DFT results

At the r2SCAN+rVV10 level, the etch step (*O)3SiF + H2O(g) → (*O)2SiF(OH) + *OH (H2O breaking the Si-O back bond; biaxially strained by -4%) on α-cristobalite SiO2(101) with 4.9 single silanols per nm² (1.50 nm² cell) (remark: this method missed its lab check on barriers) shows a ΔE‡ relative to the adsorbed reactants of 1.80 eV, a transition state energy ETS referenced to the free reactants of 1.09 eV and a reverse activation barrier of 1.46 eV.